[r²SCAN] orthorhombic BaSi6ON8 (Imm2): rms displacement of O along the a axis at 298 K = 0.091 angstrom, b-axis RMS displacement of O at 298 K = 0.053 angstrom, root mean square atomic displacement (O, ∥ c, 298 K) = 0.087 angstrom, rms displacement of N along the a axis at 298 K = 0.067 angstrom, b-axis RMS displacement of N at 298 K = 0.073 angstrom, root mean square atomic displacement (N, ∥ c, 298 K) = 0.066 angstrom
[r²SCAN] rhombohedral Ni2PtSi4 (R-3m): root mean square atomic displacement (Ni, ∥ c, 298 K) = 0.058 angstrom, rms thermal displacement of Ni atoms normal to the c axis at 298 K = 0.074 angstrom, root mean square atomic displacement (Pt, ∥ c, 298 K) = 0.055 angstrom, rms thermal displacement of Pt atoms normal to the c axis at 298 K = 0.093 angstrom, root mean square atomic displacement (Si, ∥ c, 298 K) = 0.086 angstrom, rms thermal displacement of Si atoms normal to the c axis at 298 K = 0.073 angstrom
[r²SCAN+rVV10] monoclinic Ba2Cd2As3 (C2/m): rms displacement of As along the a axis at 298 K = 0.097 angstrom, b-axis RMS displacement of As at 298 K = 0.101 angstrom, root mean square atomic displacement (As, ∥ c, 298 K) = 0.094 angstrom
[r²SCAN] monoclinic Li2Cu3(SeO3)2(SeO4)2 (C2/c): rms displacement of Se along the a axis at 298 K = 0.093 angstrom, b-axis RMS displacement of Se at 298 K = 0.093 angstrom, root mean square atomic displacement (Se, ∥ c, 298 K) = 0.102 angstrom, rms displacement of O along the a axis at 298 K = 0.111 angstrom, b-axis RMS displacement of O at 298 K = 0.110 angstrom, root mean square atomic displacement (O, ∥ c, 298 K) = 0.129 angstrom
[r²SCAN] orthorhombic Ba2SnS3F2 (Pnma): rms displacement of S along the a axis at 298 K = 0.109 angstrom, b-axis RMS displacement of S at 298 K = 0.108 angstrom, root mean square atomic displacement (S, ∥ c, 298 K) = 0.118 angstrom, rms displacement of F along the a axis at 298 K = 0.113 angstrom, b-axis RMS displacement of F at 298 K = 0.114 angstrom, root mean square atomic displacement (F, ∥ c, 298 K) = 0.115 angstrom
[r²SCAN] NbPd2 (Immm): rms displacement of Nb along the a axis at 298 K = 0.074 angstrom, b-axis RMS displacement of Nb at 298 K = 0.062 angstrom, root mean square atomic displacement (Nb, ∥ c, 298 K) = 0.064 angstrom, rms displacement of Pd along the a axis at 298 K = 0.071 angstrom, b-axis RMS displacement of Pd at 298 K = 0.069 angstrom, root mean square atomic displacement (Pd, ∥ c, 298 K) = 0.066 angstrom
[r²SCAN] tetragonal Ba2SrSc2O6 (I4/mmm): root mean square atomic displacement (O, ∥ c, 298 K) = 0.105 angstrom, rms thermal displacement of O atoms normal to the c axis at 298 K = 0.094 angstrom
[r²SCAN] 18H-carborundum (P3m1): root mean square atomic displacement (Si, ∥ c, 298 K) = 0.050 angstrom, rms thermal displacement of Si atoms normal to the c axis at 298 K = 0.049 angstrom, root mean square atomic displacement (C, ∥ c, 298 K) = 0.054 angstrom, rms thermal displacement of C atoms normal to the c axis at 298 K = 0.054 angstrom
[r²SCAN] monoclinic La2MoSiO8 (P21/c): rms displacement of La along the a axis at 298 K = 0.083 angstrom, b-axis RMS displacement of La at 298 K = 0.069 angstrom, root mean square atomic displacement (La, ∥ c, 298 K) = 0.082 angstrom, rms displacement of Mo along the a axis at 298 K = 0.071 angstrom, b-axis RMS displacement of Mo at 298 K = 0.094 angstrom, root mean square atomic displacement (Mo, ∥ c, 298 K) = 0.069 angstrom
[r²SCAN] monoclinic YBiO4 (P2/c): rms displacement of O along the a axis at 298 K = 0.089 angstrom, b-axis RMS displacement of O at 298 K = 0.083 angstrom, root mean square atomic displacement (O, ∥ c, 298 K) = 0.089 angstrom
[r²SCAN] orthorhombic Sr2Si2O5(OH)2·H2O (Fdd2): rms displacement of Sr along the a axis at 298 K = 0.084 angstrom, b-axis RMS displacement of Sr at 298 K = 0.088 angstrom, root mean square atomic displacement (Sr, ∥ c, 298 K) = 0.092 angstrom, rms displacement of H along the a axis at 298 K = 0.161 angstrom, b-axis RMS displacement of H at 298 K = 0.151 angstrom, root mean square atomic displacement (H, ∥ c, 298 K) = 0.142 angstrom
[r²SCAN+rVV10] rhombohedral ordered Ba3As0.5P1.5 (R3): root mean square atomic displacement (Ba, ∥ c, 298 K) = 0.166 angstrom, rms thermal displacement of Ba atoms normal to the c axis at 298 K = 0.154 angstrom, root mean square atomic displacement (As, ∥ c, 298 K) = 0.167 angstrom, rms thermal displacement of As atoms normal to the c axis at 298 K = 0.152 angstrom, root mean square atomic displacement (P, ∥ c, 298 K) = 0.157 angstrom, rms thermal displacement of P atoms normal to the c axis at 298 K = 0.143 angstrom